Calculated properties

Crystal & Symmetry & Case & Method & Remark & Result \\
\hline
intermetallic PtPd₃ & I4/mmm, #139 & (100)-oriented surface, 5.8 Å thin film & GGA-PBEsol & - & density of states N(E) averaged over approximately E_F ± 0.2 eV 2.029 states/eV per atom \\
MgScRhPd & - & (110) film, about 11 Å thick & HISS & - & density of states N(E) averaged over approximately E_F ± 0.2 eV 0.317 states/eV per atom \\
intermetallic Hf₂Nb₂Zn & I4/mmm, #139 & - & vdW-DF-C09 & - & density of states N(E) averaged over approximately E_F ± 0.2 eV 1.004 states/eV per atom \\
manganese mercury telluride (MnHgTe₂) & R3̄m, #166 & (112̄0)-oriented surface, 5.7 Å thin film & GGA-PBEsol & - & density of states N(E) averaged over approximately E_F ± 0.2 eV 0.490 states/eV per atom; spin polarization P close to the Fermi level 23.89 %; largest atomic spin magnetic moment 3.547 Bohr magnetons \\
Ti₆NO & P3̄1c, #163 & (101̄0)-oriented surface, 8.9 Å thin film & HSE & - & density of states N(E) averaged over approximately E_F ± 0.2 eV 0.421 states/eV per atom \\
intermetallic Mg₄PdAu₂ & - & (0001) thin film, around 15 Å in thickness, indices relative to the ordered structure's axes, outermost Mg exchanged for Al & HSE & - & density of states N(E) averaged over approximately E_F ± 0.2 eV 0.238 states/eV per atom \\
CuPSe & Pnma, #62 & (001)-oriented surface, 8.0 Å thin film & GGA-PBEsol & - & density of states N(E) averaged over approximately E_F ± 0.2 eV 0.526 states/eV per atom \\
intermetallic Mg₂Pt₃Pd₈ & P1̄, #2 & (010)-oriented surface, 11.8 Å thin film & r²SCAN & - & density of states N(E) averaged over approximately E_F ± 0.2 eV 1.201 states/eV per atom \\
zirconium titanium nitride (Zr₂Ti₂N₃) & C2/m, #12 & - & HSE12 & - & density of states N(E) averaged over approximately E_F ± 0.2 eV 0.335 states/eV per atom \\
nickel germanide (NiGe) & P6/mmm, #191 & (101̄0)-oriented surface, 10.0 Å thin film & r²SCAN & - & density of states N(E) averaged over approximately E_F ± 0.2 eV 0.619 states/eV per atom \\
intermetallic MoRh₂ & Pnma, #62 & (100)-oriented surface, 7.1 Å thin film & GGA-PBEsol & - & density of states N(E) averaged over approximately E_F ± 0.2 eV 1.168 states/eV per atom \\
lanthanum copper zinc silicide (La₂CuZnSi₂) & P6̄m2, #187 & (112̄0)-oriented surface, 4.2 Å thin film & HSE & - & density of states N(E) averaged over approximately E_F ± 0.2 eV 0.744 states/eV per atom \\
strontium nickel hydride (Sr₂NiH₅) & I4mm, #107 & (100)-oriented surface, 5.2 Å thin film & HSE & - & density of states N(E) averaged over approximately E_F ± 0.2 eV 0.338 states/eV per atom \\
intermetallic Mn₂Fe₃Co₂ & C2/m, #12 & - & r²SCAN & - & density of states N(E) averaged over approximately E_F ± 0.2 eV 0.494 states/eV per atom; spin polarization P close to the Fermi level -42.10 %; largest atomic spin magnetic moment 3.517 Bohr magnetons \\
zirconium germanide (Zr₂Ge) & P4/nmm, #129 & (001)-oriented surface, 7.7 Å thin film & HSE & - & density of states N(E) averaged over approximately E_F ± 0.2 eV 0.995 states/eV per atom \\
platinum palladium boride (Pt₂PdB) & Cmcm, #63 & (110)-oriented surface, 9.7 Å thin film & GGA-PBEsol & - & density of states N(E) averaged over approximately E_F ± 0.2 eV 0.596 states/eV per atom \\
intermetallic Fe₂Ni₇ & P3̄1m, #162 & (0001)-oriented surface, 6.0 Å thin film & GGA-PBEsol & - & density of states N(E) averaged over approximately E_F ± 0.2 eV 1.209 states/eV per atom; spin polarization P close to the Fermi level -71.36 %; largest atomic spin magnetic moment 2.665 Bohr magnetons \\
Co₂La₂Ge₂N & C2/m, #12 & (010)-oriented surface, 3.9 Å thin film & DFT-LDA & - & density of states N(E) averaged over approximately E_F ± 0.2 eV 0.789 states/eV per atom \\
intermetallic ScFeAl₂ & P4/mmm, #123 & (110)-oriented surface, 6.2 Å thin film & r2SCAN+rVV10 & - & density of states N(E) averaged over approximately E_F ± 0.2 eV 0.629 states/eV per atom; largest atomic spin magnetic moment 2.620 Bohr magnetons \\
intermetallic Fe₂Pd₈Al & C2/m, #12 & (100)-oriented surface, 19.8 Å thin film & GAM & - & density of states N(E) averaged over approximately E_F ± 0.2 eV 0.674 states/eV per atom; spin polarization P close to the Fermi level -57.21 %; largest atomic spin magnetic moment 3.445 Bohr magnetons \\
intermetallic NbRhNi & Amm2, #38 & (100)-oriented surface, 13.5 Å thin film & MS0 & - & density of states N(E) averaged over approximately E_F ± 0.2 eV 0.640 states/eV per atom \\
intermetallic TaMn₅Al₄ & P4/mmm, #123 & (110)-oriented surface, 8.4 Å thin film & HSE & - & density of states N(E) averaged over approximately E_F ± 0.2 eV 0.368 states/eV per atom; spin polarization P close to the Fermi level -30.15 %; largest atomic spin magnetic moment 3.800 Bohr magnetons \\
intermetallic BaMgAu₂Zn & - & (100) thin film, ~9 Å thick, outermost Au replaced by Cd & WC & - & density of states N(E) averaged over approximately E_F ± 0.2 eV 0.577 states/eV per atom \\
intermetallic CoPd₂Al₃ & P4/mmm, #123 & (110)-oriented surface, 8.2 Å thin film & N12 & - & density of states N(E) averaged over approximately E_F ± 0.2 eV 0.448 states/eV per atom; spin polarization P close to the Fermi level -10.25 %; largest atomic spin magnetic moment 0.384 Bohr magnetons \\
chromium titanium zirconium nitride (CrTiZrN₃) & I4mm, #107 & (110)-oriented surface, 6.5 Å thin film & r²SCAN & - & density of states N(E) averaged over approximately E_F ± 0.2 eV 0.260 states/eV per atom; spin polarization P close to the Fermi level 26.08 %; largest atomic spin magnetic moment 2.997 Bohr magnetons \\
intermetallic Mg₃Y₄Ru₂ & P2/m, #10 & (110)-oriented surface, 13.6 Å thin film & AM05 & - & density of states N(E) averaged over approximately E_F ± 0.2 eV 0.792 states/eV per atom \\
SnNb₄C₂P & P6̄m2, #187 & (112̄0)-oriented surface, 4.9 Å thin film & HSE & - & density of states N(E) averaged over approximately E_F ± 0.2 eV 0.404 states/eV per atom \\
intermetallic YNbSn & P4/nmm, #129 & (100)-oriented surface, 10.4 Å thin film & r2SCAN+rVV10 & doubtful & density of states N(E) averaged over approximately E_F ± 0.2 eV 0.767 states/eV per atom \\
intermetallic MgRhIn₂ & Cmcm, #63 & (001)-oriented surface, 4.2 Å thin film & r²SCAN & doubtful & density of states N(E) averaged over approximately E_F ± 0.2 eV 0.906 states/eV per atom \\
W₂TaS₄Se₂ & Cm, #8 & atomically thin sheet, 2-layer-thick film & r2SCAN+D3(BJ) & - & density of states N(E) averaged over approximately E_F ± 0.2 eV 0.331 states/eV per atom \\
Pt6Ge3Si & Amm2 & (010) surface, 7.0 Å film & HSE & - & density of states N(E) averaged over approximately E_F ± 0.2 eV 0.386 states/eV per atom \\
uranium copper germanide (UCuGe) & P6̄m2, #187 & - & r²SCAN & - & density of states N(E) averaged over approximately E_F ± 0.2 eV 1.322 states/eV per atom; mean Fermi speed 1.267 10⁵ m/s; spin polarization P close to the Fermi level 83.85 %; largest atomic spin magnetic moment 2.449 Bohr magnetons \\